Computed values

Crystal & Space group & Method & Remark & net magnetic moment μ [μ_B/atom] \\
\hline
CrCsSe2 & R-3m, no. 166 & DFT (PBE) & - & 0.00 \\
B3Na2S6Ta6 & P-31m, no. 162 & DFT (r2SCAN) & - & 0.00 \\
LiBeF3 & R-3c & PBE0 & - & 0.00 \\
cubic Na3SbSe4 & I-43m & hybrid DFT (HSE06) & - & 0.00 \\
InOTi3 & Pm-3m, no. 221 & DFT (PBE) & - & 0.32 \\
La4O4Se3 & Amm2, no. 38 & DFT (r2SCAN) & - & 0.00 \\
ScRh3B2 & P6/mmm & DFT (r2SCAN) & - & 0.00 \\
Br4P2SSe & P1, no. 1 & r²SCAN+D4 & - & 0.00 \\
O6Se2Th & C2/c, no. 15 & DFT (r2SCAN) & - & 0.00 \\
BaAu2SnS4 & C2221 & r²SCAN+rVV10 & - & 0.00 \\
BaHgSe2 & Pnma & r²SCAN+rVV10 & - & 0.00 \\
BrF3K2Pd & Amm2, no. 38 & r²SCAN+rVV10 & - & 0.00 \\
C3Ca2Na2O9 & Amm2, no. 38 & DFT (r2SCAN) & - & 0.00 \\
CuF12Pb5 & C2/m, no. 12 & DFT (r2SCAN) & the magnetic order is undecided & 0.06 \\
LiNpN2 & I41/amd & DFT (r2SCAN) & - & 0.50 \\
PaSe6U2 & P-62m, no. 189 & hybrid DFT (HSE06) & - & 0.56 \\
La2O6ScTi & P2_1/c, no. 14 & DFT (r2SCAN) & - & 0.10 \\
Au3Cs4I13 & Im-3, no. 204 & r²SCAN+rVV10 & - & 0.00 \\
Mg3Tm & R-3m, no. 166 & DFT (PBE) & 4f moments left out & 0.00 \\
Cr6GeSe & Pm-3, no. 200 & DFT (PBE) & - & 0.00 \\
B2 NbRu & - & DFT (PBE) & - & 0.00 \\
ClKO5 & Cm, no. 8 & DFT (r2SCAN) & - & 0.00 \\
K3O3Tl & P2_1/c, no. 14 & DFT (r2SCAN) & - & 0.00 \\
elpasolite Cl6Cs2NaSb & - & DFT (PBE) & - & 0.00 \\
H3Mn2NaO & I-4m2, no. 119 & DFT (r2SCAN) & - & 0.00 \\
LiOH·H2O & Pm, no. 6 & r²SCAN+D4 & - & 0.00 \\
SnI2 & C2/m & r²SCAN+rVV10 & - & 0.00 \\
Cl6CsNb & F-43m, no. 216 & r²SCAN+rVV10 & - & 0.00 \\
CuInMo2O8 & R-3, no. 148 & DFT (r2SCAN) & - & 0.00 \\
HTi & Ibam, no. 72 & DFT (r2SCAN) & - & 0.00 \\
B2BaF2O3 & C2, no. 5 & hybrid DFT (HSE06) & - & 0.00 \\
defect chalcopyrite Al2HgTe4 & - & r²SCAN+rVV10 & - & 0.00 \\